Simulation summary

FrCmSe4 in P4/nbm, #125 | r²SCAN+rVV10 | nearest-neighbour Se–Se distance 2.40 Å | nearest-neighbour distance d(Cm–Se) 3.02 Å | nearest-neighbour Fr–Se distance 3.76 Å
CaPtGe in Pnma, #62 | r²SCAN | nearest-neighbour Pt–Ge distance 2.56 Å | nearest-neighbour Ca–Pt distance 3.01 Å
Ti2V4Zn3N3 in C2/c, #15 | r²SCAN | nearest-neighbour V–N distance 1.94 Å | nearest-neighbour Ti–N distance 2.10 Å | nearest-neighbour Zn–Zn distance 2.57 Å
SrPb(OH)2Br2 in Cm, #8 | r²SCAN | nearest-neighbour O–H distance 0.97 Å | nearest-neighbour Pb–O distance 2.33 Å | nearest-neighbour Sr–O distance 2.49 Å | nearest-neighbour H–Br distance 2.84 Å
LaScMgZn in P4mm, #99 | r²SCAN | nearest-neighbour Sc–Zn distance 2.84 Å | nearest-neighbour Sc–Mg distance 3.15 Å | nearest-neighbour La–Zn distance 3.29 Å
BaFeNiAs2 in I-4m2, #119 | r²SCAN | nearest-neighbour Fe–As distance 2.37 Å | nearest-neighbour Ni–As distance 2.37 Å | nearest-neighbour Ba–As distance 3.44 Å
BiCdVO5 in Pna2_1, #33 | r²SCAN | nearest-neighbour V–O distance 1.68 Å | nearest-neighbour Bi–O distance 2.15 Å | nearest-neighbour Cd–O distance 2.16 Å
NdMnPO in P4/nmm | r²SCAN | nearest-neighbour Nd–O distance 2.33 Å | nearest-neighbour Mn–P distance 2.43 Å